Simulation summary

r²SCAN gives BaLaMnO4 (space group I4mm) a magnetic moment of 0.57 μB per atom.

r²SCAN predicts that B2Cr2In (space group Cmmm) has a density of states within about 0.4 eV of the Fermi level of 0.711 states/eV per atom and a highest zone-centre vibration of the computed cell of 900.2 cm⁻¹.

HSE predicts that Ba2BiInO6 (space group R-3) has an electron effective mass of 0.26 electron masses.

DFT-LDA predicts that Al3Co2Sr (space group P6/mmm) (remark: doubtful) has a density of states within about 0.2 eV of the Fermi level of 0.714 states/eV per atom.

GGA-PBEsol predicts that B3KS5 (space group P1) (uniaxially strained by +1.2% along [010]) has an energy relative to the unstrained cell of 1.135 meV/atom and a uniaxial stress, positive in tension of 1.496 GPa.

r2SCAN+SOC gives IrMgSc2 (space group Fm-3m) a density of states within about 0.2 eV of the Fermi level of 0.745 states/eV per atom and a mean Fermi velocity of 2.637 10⁵ m/s.

AM05 gives stannite-type Cu2S4SnZn (uniaxially strained by +3% along [100], zero transverse strain) a calculated band gap of 0.00 eV.

GGA-PBEsol predicts that Bi2Na2O2SSe (space group P4mm) (remark: without LO-TO splitting) has a highest zone-center phonon of 435 cm⁻¹.